DFT results

r2SCAN predicts that a Zn atom (bonded to 4 O; 3.04 Å from the defect) at interstitial H (charge -1; as a hydroxyl; nearest metals Zn at 2.3 Å, Zn at 2.5 Å, Zn at 2.8 Å, Zn at 3.0 Å and Zn at 3.4 Å) in Ga-Zn-O in the amorphous phase (Ga:Zn at. ratio 1:5) (remark: not checked against measurements; a learned potential made the glass; metals trap two of the electrons, and in HSE06 such forms are almost never as stable as charge +1; includes a lasting rearrangement of the glass; without the cell's charged background, about 0.2 eV higher per unit of positive charge; with the core hole its sign may differ) has an initial-state contribution to the Zn 1s binding energy shift from the average over Zn atoms in the defect-free film of -0.32 eV and an initial-state Zn 1s core-level binding energy shift relative to the same atom in the defect-free structure of -0.05 eV.